Relaxed structures from a DFT study of one Ar atom on free-standing pristine monolayer 1H-WSe2

They can include metastable forms, forms that only their symmetry keeps from distorting, and reference structures, such as a clean host or a free molecule. Many lattices were held, and may come from another functional. Learned potentials proposed many of the starting structures, and made any amorphous part.

A sheet (1 Ar, 54 Se and 27 W atoms), relaxed in r2SCAN+rVV10:
82
Lattice="14.869 8.5846 0 -14.869 8.5846 0 0 0 17" pbc="T T F"
Se -1.659 0.958 5.154
Se 1.645 0.957 5.154
Se -6.615 3.819 5.156
Se -3.311 3.819 5.156
Se -0.007 3.82 5.155
Se 3.297 3.819 5.155
Se 6.602 3.819 5.155
Se -11.572 6.681 5.156
Se -8.268 6.681 5.156
Se -4.963 6.681 5.156
Se -1.659 6.681 5.156
Se 1.645 6.681 5.155
Se 4.95 6.681 5.155
Se 8.254 6.681 5.155
Se 11.557 6.68 5.154
Se -9.919 9.542 5.155
Se -6.615 9.542 5.156
Se -3.311 9.542 5.156
Se -0.007 9.542 5.156
Se 3.298 9.542 5.155
Se 6.602 9.542 5.156
Se 9.906 9.543 5.155
Se -4.963 12.403 5.155
Se -1.659 12.403 5.154
Se 1.646 12.403 5.155
Se 4.95 12.404 5.156
Se -0.006 15.265 5.154
W -3.311 1.911 6.818
W -0.007 1.912 6.817
W 3.297 1.912 6.817
W -8.268 4.773 6.819
W -4.963 4.773 6.819
W -1.659 4.773 6.818
W 1.645 4.773 6.818
W 4.949 4.773 6.818
W 8.254 4.773 6.818
W -13.224 7.635 6.818
W -9.92 7.635 6.818
W -6.616 7.635 6.819
W -3.311 7.635 6.819
W -0.007 7.635 6.818
W 3.297 7.635 6.818
W 6.602 7.635 6.818
W 9.906 7.635 6.818
W 13.209 7.635 6.816
W -8.268 10.496 6.818
W -4.963 10.496 6.818
W -1.659 10.496 6.818
W 1.645 10.496 6.818
W 4.949 10.496 6.818
W 8.254 10.496 6.819
W -3.311 13.358 6.817
W -0.007 13.357 6.817
W 3.297 13.358 6.818
Se -1.658 0.957 8.48
Se 1.645 0.96 8.479
Se -6.616 3.819 8.482
Se -3.311 3.819 8.481
Se -0.007 3.819 8.48
Se 3.297 3.819 8.48
Se 6.601 3.819 8.481
Se -11.572 6.681 8.481
Se -8.268 6.681 8.481
Se -4.964 6.681 8.482
Se -1.659 6.681 8.482
Se 1.645 6.68 8.481
Se 4.949 6.681 8.481
Se 8.254 6.681 8.481
Se 11.558 6.681 8.48
Se -9.921 9.542 8.481
Se -6.616 9.543 8.481
Se -3.311 9.543 8.481
Se -0.007 9.543 8.481
Se 3.297 9.542 8.481
Se 6.601 9.542 8.481
Se 9.906 9.542 8.481
Se -4.963 12.404 8.481
Se -1.659 12.404 8.48
Se 1.644 12.405 8.481
Se 4.949 12.404 8.481
Se -0.009 15.264 8.478
Ar 1.606 16.211 11.846

A sheet (1 Ar, 54 Se and 27 W atoms), relaxed in r2SCAN+rVV10:
82
Lattice="14.869 8.5846 0 -14.869 8.5846 0 0 0 17" pbc="T T F"
Se -3.307 3.811 5.141
Se -0.003 3.812 5.14
Se 3.302 3.811 5.14
Se -8.263 6.672 5.142
Se -4.959 6.673 5.142
Se -1.655 6.673 5.141
Se 1.65 6.673 5.141
Se 4.954 6.673 5.141
Se 8.258 6.673 5.141
Se -13.219 9.533 5.14
Se -9.914 9.533 5.141
Se -6.611 9.534 5.142
Se -3.306 9.535 5.142
Se -0.002 9.535 5.142
Se 3.302 9.534 5.142
Se 6.606 9.534 5.142
Se 9.91 9.534 5.141
Se 13.214 9.534 5.14
Se -8.263 12.395 5.141
Se -4.959 12.396 5.142
Se -1.654 12.396 5.141
Se 1.651 12.395 5.142
Se 4.954 12.396 5.142
Se 8.258 12.396 5.142
Se -3.307 15.257 5.141
Se -0.001 15.257 5.14
Se 3.302 15.257 5.142
W -0.002 1.904 6.802
W -4.958 4.765 6.804
W -1.654 4.765 6.803
W 1.65 4.765 6.803
W 4.954 4.765 6.804
W -9.915 7.627 6.804
W -6.61 7.627 6.805
W -3.306 7.627 6.804
W -0.002 7.627 6.804
W 3.302 7.627 6.804
W 6.606 7.627 6.804
W 9.911 7.627 6.804
W -11.566 10.489 6.802
W -8.263 10.488 6.804
W -4.958 10.488 6.804
W -1.654 10.489 6.804
W 1.651 10.488 6.805
W 4.955 10.488 6.805
W 8.259 10.488 6.804
W 11.563 10.488 6.803
W -6.611 13.35 6.804
W -3.306 13.35 6.804
W -0.001 13.35 6.804
W 3.302 13.35 6.805
W 6.607 13.35 6.805
W -1.654 16.211 6.803
W 1.65 16.211 6.804
Se 1.65 0.952 8.464
Se -3.305 3.812 8.466
Se -0.002 3.812 8.465
Se 3.302 3.812 8.466
Se -8.262 6.674 8.467
Se -4.958 6.673 8.467
Se -1.654 6.673 8.466
Se 1.65 6.673 8.466
Se 4.955 6.673 8.467
Se 8.259 6.673 8.467
Se -9.915 9.535 8.467
Se -6.61 9.535 8.467
Se -3.306 9.535 8.467
Se -0.002 9.535 8.467
Se 3.303 9.535 8.467
Se 6.607 9.535 8.467
Se 9.911 9.535 8.467
Se 13.216 9.535 8.466
Se -8.262 12.396 8.467
Se -4.958 12.397 8.467
Se -1.653 12.397 8.467
Se 1.65 12.397 8.467
Se 4.955 12.396 8.467
Se 8.259 12.396 8.467
Se -3.306 15.258 8.466
Se -0.002 15.257 8.466
Se 3.303 15.258 8.467
Ar -13.27 7.717 11.86

A sheet (1 Ar, 54 Se and 27 W atoms), relaxed in r2SCAN+rVV10:
82
Lattice="14.869 8.5846 0 -14.869 8.5846 0 0 0 17" pbc="T T F"
Se -0.617 14.906 6.564
Se 1.717 1.246 6.823
Se 0.017 3.927 6.825
Se 3.316 4.09 6.752
Se -11.279 6.587 6.823
Se -8.016 6.55 6.752
Se -4.878 6.608 6.844
Se 8.166 6.646 6.842
Se 11.326 6.571 6.84
Se -1.637 6.695 6.845
Se 1.631 6.795 6.847
Se 4.935 6.779 6.844
Se -3.378 9.472 6.842
Se 6.632 9.542 6.845
Se 9.945 9.493 6.849
Se -0.024 9.589 6.849
Se -1.864 12.246 6.839
Se -5.094 12.321 6.841
Se 8.353 12.323 6.847
Se 5.062 12.359 6.825
Se -3.242 3.757 6.856
Se 6.542 3.805 6.851
Se 13.29 9.422 6.903
Se -9.979 9.501 6.915
Se -6.651 9.486 6.851
Se 3.284 9.621 6.856
Se 1.588 12.522 6.903
W 0.001 2.069 8.508
W 3.306 2.376 8.512
W -8.139 4.714 8.515
W -4.887 4.708 8.517
W 8.168 4.741 8.52
W -1.624 4.796 8.516
W 1.665 4.902 8.515
W 4.939 4.881 8.518
W -9.506 7.398 8.512
W -6.519 7.56 8.518
W -3.291 7.592 8.519
W 9.787 7.586 8.518
W -0.022 7.694 8.517
W 3.285 7.721 8.517
W 6.581 7.661 8.519
W -11.8 8.449 8.502
W -5.027 10.426 8.519
W -1.754 10.406 8.518
W 8.305 10.441 8.517
W 11.612 10.426 8.514
W -8.283 10.48 8.517
W 4.994 10.503 8.516
W 1.618 10.566 8.514
W -0.29 13.249 8.509
W -3.483 13.251 8.517
W 3.445 13.274 8.508
Ar 1.093 15.893 8.471
W -1.888 16.017 8.509
Se 13.294 9.421 10.117
Se -9.986 9.497 10.108
Se 1.588 12.526 10.117
Se 1.71 1.228 10.186
Se -3.241 3.754 10.175
Se 6.54 3.803 10.185
Se 0.018 3.919 10.201
Se -11.298 6.591 10.186
Se -4.879 6.606 10.193
Se 8.168 6.647 10.197
Se 11.336 6.574 10.191
Se -1.636 6.692 10.19
Se 1.631 6.793 10.187
Se 4.933 6.778 10.193
Se -6.653 9.485 10.185
Se -3.377 9.473 10.197
Se 6.63 9.545 10.191
Se 9.948 9.495 10.184
Se -0.021 9.59 10.184
Se 3.283 9.624 10.175
Se -5.092 12.322 10.197
Se -1.856 12.253 10.191
Se 8.351 12.324 10.187
Se 5.056 12.364 10.201
Se 3.312 4.083 10.279
Se -8.024 6.55 10.279
Se -0.589 14.922 10.436

A sheet (1 Ar, 54 Se and 27 W atoms), relaxed in r2SCAN+rVV10:
82
Lattice="14.869 8.5846 0 -14.869 8.5846 0 0 0 17" pbc="T T F"
Ar 1.637 16.21 5.149
Se -1.651 0.953 8.525
Se 1.653 0.954 8.525
Se -6.608 3.815 8.525
Se -3.303 3.815 8.524
Se 0.001 3.814 8.524
Se 3.305 3.814 8.524
Se 6.609 3.815 8.524
Se -11.563 6.676 8.526
Se -8.26 6.676 8.525
Se -4.956 6.676 8.524
Se -1.651 6.676 8.524
Se 1.653 6.676 8.524
Se 4.957 6.677 8.524
Se 8.261 6.677 8.524
Se 11.566 6.677 8.525
Se -9.912 9.537 8.525
Se -6.608 9.538 8.524
Se -3.303 9.538 8.524
Se 0.001 9.538 8.524
Se 3.305 9.539 8.524
Se 6.609 9.539 8.524
Se 9.914 9.538 8.524
Se -4.956 12.4 8.524
Se -1.651 12.4 8.525
Se 1.653 12.4 8.525
Se 4.957 12.4 8.526
Se 0 15.26 8.526
W -3.303 1.907 10.187
W 0.001 1.907 10.188
W 3.305 1.907 10.188
W -8.26 4.769 10.188
W -4.955 4.769 10.187
W -1.651 4.769 10.187
W 1.653 4.769 10.187
W 4.957 4.769 10.186
W 8.261 4.769 10.186
W -13.216 7.63 10.187
W -9.911 7.63 10.189
W -6.608 7.63 10.187
W -3.303 7.63 10.187
W 0.001 7.63 10.186
W 3.305 7.63 10.186
W 6.609 7.63 10.186
W 9.914 7.63 10.187
W 13.218 7.63 10.188
W -8.26 10.492 10.187
W -4.955 10.492 10.186
W -1.651 10.492 10.187
W 1.653 10.492 10.187
W 4.957 10.492 10.187
W 8.262 10.492 10.187
W -3.303 13.353 10.187
W 0.001 13.353 10.188
W 3.305 13.353 10.189
Se -6.607 3.814 11.85
Se -3.303 3.815 11.85
Se 0.001 3.815 11.85
Se 3.306 3.815 11.85
Se 6.609 3.815 11.849
Se -4.955 6.676 11.85
Se -1.651 6.676 11.849
Se 1.653 6.676 11.849
Se 4.957 6.677 11.849
Se 8.261 6.676 11.849
Se 11.566 6.676 11.85
Se -6.607 9.538 11.849
Se -3.303 9.538 11.849
Se 0.001 9.538 11.849
Se 3.305 9.537 11.849
Se 6.61 9.537 11.849
Se 9.914 9.538 11.849
Se -4.956 12.399 11.849
Se -1.651 12.399 11.85
Se -1.651 0.953 11.85
Se -11.564 6.676 11.851
Se -8.259 6.676 11.851
Se -13.215 9.538 11.85
Se -9.911 9.538 11.85
Se 1.653 12.399 11.851
Se 4.958 12.399 11.851
Se 0.002 15.261 11.851
